Computed values

r²SCAN run on CuIn5S8 [C2, monoclinic], at 300 K finished: median phonon mean free path for heat conduction = 100 nm, median group velocity vg of the heat carriers = 2.1 km s⁻¹, median phonon scattering time for heat-carrying modes = 45 ps
r²SCAN run on Sr6CaHf(BO3)6 [R-3, rhombohedral], at 300 K finished: κL,a = 1.3 W m-1 K-1, phonon thermal conductivity along b = 1.3 W m-1 K-1, lattice thermal conductivity along the c axis = 1.6 W m-1 K-1
r2SCAN + SOC run on K3Y(BO3)2 [Pnnm, orthorhombic], n-type carriers finished: Seebeck coefficient S at T = 600 K and doping concentration 1e+18 cm⁻³ = -513 μV K⁻¹, Seebeck coefficient S at T = 600 K and doping concentration 1e+19 cm⁻³ = -317 μV K⁻¹, Seebeck coefficient S at T = 600 K and doping concentration 1e+20 cm⁻³ = -139 μV K⁻¹
r2SCAN+U+rVV10 and HSE06 run on CoMnS2 [P-4m2] finished: maximum squared thickness-shear coupling factor = 5.9 %, highest transverse thin-film piezoelectric coefficient e31,f = 0.46 C/m², maximum energy harvesting figure of merit = 2.8 GPa